Calculated properties

HgSi2O4 (space group Imma) was studied in DFT-r2SCAN, where its min[E_VB1(k) − E_VB2(k)] for the top two valence bands near the VBM equals 2.62 eV and its minimum interband spacing to the next-higher band over near-edge electron states equals 0.89 eV.